Simulation summary

C₂HfN₂Ti₃ (Pmmm, No. 47), neutral vacancy on the Ti sublattice (next to 2 C and 4 N), 32-atom cell / rev-vdW-DF2 / density of states within about 0.4 eV of the Fermi level 0.251 states/eV per atom